DFT results

Crystal; Symmetry; Case; Theory; Remark; Result
Ti4PtSi3; Pm; -; PBE; -; "shortest center-to-vertex distance in the Pt coordination polyhedron 2.436 Å; maximum distance from Pt to its first-shell neighbors 2.816 Å"
Pd2NiPtGe4; Pm; -; PBEsol; -; "shortest center-to-vertex distance in the Pt coordination polyhedron 2.524 Å; maximum distance from Pt to its first-shell neighbors 2.937 Å"
Fe3CoPtNi; P3m1; ε_biax = -2.25% in the (0001) plane; LDA; doubtful; shortest center-to-vertex distance in the Pt coordination polyhedron 2.517 Å
Pt3IrSi4; Pm; -; PBE; -; "shortest center-to-vertex distance in the Pt coordination polyhedron 2.414 Å; maximum distance from Pt to its first-shell neighbors 2.965 Å"